compound; space group; system; method; remark; result
Ta2VSi2C5; P3m1; -; r2SCAN meta-GGA; -; lowest ω_opt(Γ) (< 0 if imaginary) 45.29 cm⁻¹
PbZn3Se3Te; P3m1, No. 156; -; DFT-LDA; -; atomic volume 25.5 Å^3/atom
Y3ZnIn2Al3; P-62m, No. 189; -; DFT (PBEsol); -; "lowest ω_opt(Γ) (< 0 if imaginary) 85.04 cm⁻¹; ab-plane electron-phonon resistivity at room temperature 29.27 uOhm cm; 300 K lattice-scattering resistivity along c 43.75 uOhm cm; λep 0.350; electronic mean free path ℓ at room temperature 6.467 nm"
BaLaTe2; R-3m, No. 166; under biaxial strain of +1% in the (0001) plane; vdW-DF-cx; -; atomic volume 37.1 Å^3/atom
CaTl2Br4; C2/m, No. 12; -; r2SCAN meta-GGA; -; bulk modulus K 13 GPa
VSnS2Se2; P-3m1, No. 164; -; HSE06+D3(BJ); -; magnetic moment per atom 0.17 μ_B/atom
BiSbTe3; P21/m; -; DFT-LDA; -; calculated band gap 0.45 eV
cubic Ca2Sn; Fm-3m, No. 225; ε_[001] = +2%, uniaxial; PBEsol on HSE06 bands+SOC; -; "300 K electron mobility averaged over x, y and z 139.8 cm²/Vs; longitudinal electron mobility (parallel to stress, 300 K) 125.4 cm²/Vs; mean electron mobility transverse to the applied stress at room temperature 147.1 cm²/Vs; orientation-averaged mobility of holes at room temperature 10.61 cm²/Vs; μp (∥ stress, 300 K) 4.810 cm²/Vs; average hole mobility perpendicular to the stress at room temperature 13.50 cm²/Vs"
SrAl4O7; C2/c, No. 15; +2% axial strain along [010] at fixed cross-section; r2SCAN meta-GGA; without LO-TO splitting; highest optical phonon frequency at Γ 940 cm⁻¹
Lu2PbF2; R-3m; -; rVV10; without LO-TO splitting; highest optical phonon frequency at Γ 311 cm⁻¹
Zr4LiCu; Cmmm, No. 65; -; AM05; doubtful: it includes the strain energy of another functional's geometry; E_f 0.02 eV atom⁻¹
Zr6AlGa2C3; C2/m, No. 12; -; PET-OMAD-S (machine-learned potential); -; atomic volume 16.6 Å^3/atom
LiTaN2; I-42d; -; MN12-L; -; direction-averaged hole mass mh (harmonic mean) 1.487 m_0
CdSrICl3; R3m; -; DFT (PBEsol); -; Debye temperature derived from elastic moduli 113.2 K
PbSi6C2Ge5; R3m; -; DFT (PBEsol); -; "elastic tensor component C33 201.6 GPa; elastic tensor component C44 48.91 GPa; Voigt-Reuss-Hill Poisson ratio ν_VRH 0.242; aggregate compressional wave velocity VP 5.803 km s⁻¹; transverse wave speed cT in a polycrystalline solid 3.385 km s⁻¹; Debye temperature derived from elastic moduli 417.5 K"
LiSr2AgO4; P4/mmm; +3% uniaxial strain along [001]; r2SCAN meta-GGA; -; atomic volume 14.2 Å^3/atom